DFT results

- orthorhombic TaWMo2S8 (Pmm2), neutral tungsten antisite on the sulfur site (next to 1 Mo and 2 W), 24-atom cell, chemical potentials of the pure elements: rVV10 defect formation enthalpy ΔHf 5.02 eV
- rhombohedral Zn4TeSe3 (R3m), neutral zinc antisite on the selenium site (site 3 of 3), 32-atom cell, chemical potentials of the pure elements: LDA (remark: doubtful: it includes the strain energy of another functional's geometry) defect formation enthalpy ΔHf 3.75 eV
- fergusonite yttrium orthoniobate, neutral yttrium vacancy, 24-atom cell, chemical potentials of the pure elements: optB86b-vdW (remark: doubtful: it includes the strain energy of another functional's geometry) defect formation enthalpy ΔHf 15.24 eV
- trigonal HgMgS2 (P3m1), neutral sulfur vacancy (next to 3 Hg and 1 Mg), 36-atom cell, chemical potentials of the pure elements: MACE-MPA-0 (machine-learned potential) defect formation enthalpy ΔHf 1.53 eV
- WSSe (P-6m2), neutral S vacancy (site 1 of 2), 48-atom cell, from the pure elements: r2SCAN+D3(BJ) defect formation enthalpy ΔHf 3.78 eV
- cubic barium zirconium oxide (Pm-3m), neutral native zirconium interstitial, 40-atom cell, chemical potentials of the pure elements: PET-OMat-S (machine-learned potential) defect formation enthalpy ΔHf 6.72 eV
- rhombohedral Zn2SSe (R3m), neutral selenium vacancy (site 1 of 2), 32-atom cell, chemical potentials of the pure elements: revTPSS (remark: doubtful: it includes the strain energy of another functional's geometry) defect formation enthalpy ΔHf 3.38 eV
- trigonal MgZn2Se3 (P3m1), neutral zinc antisite on the magnesium site, 24-atom cell, chemical potentials of the pure elements: PBEsol defect formation enthalpy ΔHf 1.05 eV
- LaAl2Ge2 (P-3m1), neutral Ge interstitial, under -1.5% of biaxial strain in the (0001) plane, 45-atom cell, from the pure elements: PET-OMat-S (machine-learned potential) defect formation enthalpy ΔHf 1.88 eV
- InAlAsSb (R3m), neutral Al vacancy, 28-atom cell, from the pure elements: PET-MAD-S 1.6 (machine-learned potential) defect formation enthalpy ΔHf 0.95 eV
- cubic NaAg2 (Fd-3m), neutral sodium vacancy, 24-site supercell, μ_Na at the Na-rich limit: PBEsol defect formation enthalpy ΔHf 1.27 eV
- trigonal Ga4TeSe2S (P3m1), neutral gallium vacancy (site 2 of 4), 32-atom cell, chemical potentials of the pure elements: PBE+D4 (remark: doubtful: it includes the strain energy of another functional's geometry) defect formation enthalpy ΔHf 1.17 eV
- hexagonal BaCuP (P63/mmc), neutral hydrogen interstitial, 24-atom cell, chemical potentials of the pure elements: RPBE (remark: doubtful: it includes the strain energy of another functional's geometry) defect formation enthalpy ΔHf 0.21 eV
- orthorhombic TaNbN2 (Imm2), neutral tantalum vacancy, 36-atom cell, chemical potentials of the pure elements: MACE-MPA-0 (machine-learned potential) defect formation enthalpy ΔHf 1.86 eV
- monoclinic Ge3STe2 (Cm), neutral hydrogen interstitial, 24-atom cell, chemical potentials of the pure elements: PBE (remark: doubtful: it includes the strain energy of another functional's geometry) defect formation enthalpy ΔHf 1.27 eV
- rhombohedral SnSi4C5 (R3m), neutral tin antisite on the silicon site (site 3 of 4), 40-atom cell, chemical potentials of the pure elements: PET-OMat-S (machine-learned potential) defect formation enthalpy ΔHf 2.64 eV
- GaInAsSb (P3m1), neutral As vacancy (next to 4 In), 36-atom cell, from the pure elements: r2SCAN+rVV10 (remark: doubtful: it includes the strain energy of another functional's geometry) defect formation enthalpy ΔHf 2.95 eV
- monoclinic Ga3AlAs3Sb (Pm), neutral native antimony interstitial, 32-atom cell, chemical potentials of the pure elements: LDA (remark: doubtful: it includes the strain energy of another functional's geometry) defect formation enthalpy ΔHf 2.81 eV
- orthorhombic Si4C3Ge (Amm2), neutral germanium antisite on the silicon site (next to 2 C), 32-atom cell, chemical potentials of the pure elements: PBEsol (remark: doubtful: it includes the strain energy of another functional's geometry) defect formation enthalpy ΔHf 1.09 eV
- rhombohedral InAlN2 (R-3m), neutral oxygen interstitial, 28-atom supercell, -0.5% in-plane biaxial strain, (0001)-oriented in the ordered crystal's frame, pure-element reservoirs: MACE-MPA-0 (machine-learned potential) defect formation enthalpy ΔHf 1.17 eV
- Ta3Nb2C5 (C2/m), neutral Ta vacancy (site 2 of 2), 30-atom cell, from the pure elements: PET-OMAD-S (machine-learned potential) defect formation enthalpy ΔHf 4.39 eV
- monoclinic Sn2GeSiO8 (C2), neutral lithium interstitial, 24-atom cell, chemical potentials of the pure elements: r2SCAN+rVV10 (remark: doubtful: it includes the strain energy of another functional's geometry) defect formation enthalpy ΔHf -2.08 eV
- monoclinic WMoSi4 (P2), neutral tungsten antisite on the molybdenum site (site 2 of 3), 36-atom cell, chemical potentials of the pure elements: PET-MAD-S 1.6 (machine-learned potential) defect formation enthalpy ΔHf 0.59 eV
- rhombohedral Hf3Zr2N5 (R-3m), neutral zirconium vacancy, 30-atom cell, chemical potentials of the pure elements: optB88-vdW (remark: doubtful: it includes the strain energy of another functional's geometry) defect formation enthalpy ΔHf 2.47 eV
- t-zirconium(IV) oxide, neutral oxygen vacancy, 24-site supercell, μ_O at the O-rich limit: LDA (remark: doubtful: it includes the strain energy of another functional's geometry) defect formation enthalpy ΔHf 6.55 eV
- orthorhombic Ti2PtNiSi2 (Pmc21), neutral titanium antisite on the platinum site, 24-atom cell, chemical potentials of the pure elements: PBE defect formation enthalpy ΔHf 1.79 eV
- orthorhombic SiGe7 (Amm2), neutral silicon antisite on the germanium site (site 2 of 5), 32-site supercell, μ_Si at the Si-rich limit: rSCAN (remark: doubtful: it includes the strain energy of another functional's geometry) defect formation enthalpy ΔHf 0.14 eV
- rhombohedral In2Ga2PAs3 (R3m), neutral arsenic vacancy (next to 4 Ga), 32-atom cell, chemical potentials of the pure elements: PBEsol defect formation enthalpy ΔHf 2.90 eV
- monoclinic WMoTe4 (P21/m), neutral tellurium vacancy (site 4 of 4), 24-atom cell, chemical potentials of the pure elements: PBE+D3(BJ) defect formation enthalpy ΔHf 2.34 eV
- hexagonal TaMoS4 (P-6m2), neutral molybdenum vacancy, 24-atom cell, chemical potentials of the pure elements: r²SCAN (remark: doubtful: it includes the strain energy of another functional's geometry) defect formation enthalpy ΔHf 6.99 eV
- rhombohedral In3Al2As5 (R3m), neutral indium antisite on the aluminum site (site 1 of 2), 40-atom cell, chemical potentials of the pure elements: r²SCAN defect formation enthalpy ΔHf 0.35 eV
- tetragonal CuRh2Se4 (I41/amd), neutral rhodium antisite on the copper site, 28-atom cell, chemical potentials of the pure elements: r²SCAN defect formation enthalpy ΔHf 0.22 eV